Formula; Space group; System; Functional; Remark; Result
As2CuO4; P4/ncc; -; DFT (PBEsol); not the ground state; ΔH_f -1.00 eV atom⁻¹
BaV2PdO8; No. 147; ε_biax = +2% in the (11-20) plane; r2SCAN meta-GGA; without LO-TO splitting; highest-frequency Γ mode without LO–TO splitting 938 cm-1
ordered ZnBr0.5Cl1.5; No. 42; -; r2SCAN+D3(BJ); -; average distance from Br to its 2 nearest neighbors 2.400 Å
InNbO4; I-4m2; -; DFT (PBEsol); -; calculated minimum direct energy gap 2.422 eV